DFT results

amorphous-phase Hf2Si2O5N2, reaction Hf-O + HBr → Hf-Br + H-O of one molecule with one Hf-O bond, at one 2.27 Å bond picked as typical, with the attacked Hf bonded to 5 O and 2 N, and the leaving O to 3 Hf at angles of 101° and 106° to the bond / rev-vdW-DF2 on r2SCAN+rVV10 geometries (remark: the same calculation in r2SCAN+rVV10 missed its lab check on reaction energies; a learned potential made the glass; other bonds change too; the search is unsure in glasses with a metal; the molecule falls apart with no barrier; the attacked bond doesn't fully break) / reaction energy (from the free gas and the empty glass, negative if favourable) 2.13 eV
reaction Cu(dmap)2* → Cu(dmap)* + dmap* on Al/Cu-terminated η2-CuAl(001) (axes b < c < a), dmap: 1-dimethylamino-2-propoxide / r2SCAN+rVV10//rev-vdW-DF2 (remark: this method puts whole depositions too far uphill) / reaction energy (each species adsorbed separately) -0.54 eV
reaction NiCl* → Ni* + Cl* on Ni-terminated δ-Ni2Si(100) (axes b < a < c) precovered with 15.3 Si per nm², 1.05 nm² cell / RPBE//rev-vdW-DF2 (remark: this method puts whole depositions too far uphill; a bond is so stretched that an adsorbate may be little more than its pieces) / reaction energy (each species adsorbed separately) -0.35 eV
amorphous-phase GeSe, reaction Ge-Se + H2 → Ge-H + H-Se of one molecule with one Ge-Se bond, mean over 3 typical bonds / PBE0-D3(BJ) on r2SCAN+rVV10 geometries (remark: the same calculation in r2SCAN+rVV10 missed its lab check on reaction energies; a learned potential made the glass; many such bonds gave no path; at some sites the attacked bond doesn't fully break; at some sites it includes a lasting rearrangement of the glass) / reaction energy (from the free gas and the empty glass, negative if favourable) 1.15 eV
Si(100)-2×1 surface with one OH and one H per dimer and all OH groups aligned on one side of the row, reaction O-H* + O-InMe2* → (O)2InMe* + CH4 (later ligand exchange; following O-H* + InMe3 → O-InMe2* + CH4; the grafted In is bonded to one O and one OH of the surface), 1.18 nm² cell / HSE06-D3(BJ)//r2SCAN+rVV10 (remark: not checked against measurements) / reaction energy (to the separated products) 0.08 eV / reaction energy (to the adsorbed products, before desorption) -0.13 eV / desorption energy of the gaseous product 0.21 eV
bare p(2×2)-reconstructed Si0.5Ge0.5(100) with buckled dimers, etch step (*GeI)(*Si)2SiI → (*Si)2SiI2 + *Ge (I moving from its neighbour; once the site has reacted with 1 I2), 1.22 nm² cell / rev-vdW-DF2//r2SCAN+rVV10 (remark: not checked against measurements; one random arrangement of the alloy; other bonds change too) / reaction energy (to the product, at the best site found) 2.43 eV
the reaction AlH3F* + ZrF3* → ZrHF3* + AlH2F* on Al-terminated D023-ZrAl3(110) / rev-vdW-DF2 (remark: this method puts whole depositions too far uphill) / reaction energy (each species adsorbed separately) -0.82 eV
otherwise unpassivated AlN(10-10) surface, reaction Ga(CH3)2* + H* → GaCH3* + CH4(g) (elimination from an adsorbed fragment; the group's CH3 leaves with the other site's H) at two bonded surface atoms (Al-H and N-Ga(CH3)2), 1.23 nm² cell / HSE06-D3(BJ)//r2SCAN+rVV10 (remark: not checked against measurements; the surface rearranged as it relaxed) / reaction energy (to the separated products) 0.97 eV / reaction energy (to the adsorbed products, before desorption) 0.54 eV / desorption energy of the gaseous product 0.43 eV
fluorinated α-Al2O3(0001) with 15.3×10¹⁴ F/cm², ligand transfer F* + Si(CH3)3(OCH3) → OCH3* + SiF(CH3)3, which hands OCH3 to a top Al atom (originally bonded to 3 O and 3 F), 1.37 nm² cell / rev-vdW-DF2//r2SCAN+rVV10 (remark: not checked against measurements; a surface atom is also pulled from its site) / reaction energy (from the separated reactants to the adsorbed products, before desorption) 1.19 eV
Br-transfer step from adsorbed AlH2Br to the W(110) surface, AlH2Br* → AlH2* + Br* / rev-vdW-DF2 (remark: this method puts whole depositions too far uphill) / reaction energy (each species adsorbed separately) -0.19 eV
biaxially strained (−1.5%) clean Si(001)-(2×1), reaction Sb (adatom) + Si (top layer) → Sb (top layer) + Si (adatom) (an adatom's exchange into the top layer), 2.29 nm² cell / RPBE//r2SCAN+rVV10 (remark: not checked against measurements) / reaction energy -0.25 eV
amorphous Ta2O5, reaction Ta-O + CH3OH → Ta-OCH3 + H-O of one molecule with one Ta-O bond, at one 1.84 Å bond picked as typical, with the attacked Ta bonded to 6 O, and the leaving O to 2 Ta at an angle of 145° to the bond / r2SCAN+rVV10 (remark: this method missed its lab check on reaction energies; a learned potential made the glass; other bonds change too; the search is unsure in glasses with a metal; the attacked bond doesn't fully break; includes a lasting rearrangement of the glass) / reaction energy (from the free gas and the empty glass, negative if favourable) 0.80 eV